According to MACE-MPA-0 (machine-learned potential), the (110) surface of RhSbO4 [I41md] (11.6 Å film) has a γ_surf of 1.0 J/m^2.
At the PET-OMat-S (machine-learned potential) level, BaCaZnBi2 [Cmc2_1, No. 36] shows a formation energy from the elements of -0.7 eV per atom.
According to GAM, the Ca4Ag2ZnGa(11-20) surface [R-3m, No. 166] (12.8 Å thick) (remark: doubtful: it includes the strain energy of another functional's geometry) has a γ_surf of 0.7 J/m^2.
At the rev-vdW-DF2 level, tetragonal zircon bismuth orthovanadate [I4_1/amd, No. 141] (remark: doubtful: it includes the strain energy of another functional's geometry) shows a formation energy from the elements of -2.1 eV per atom.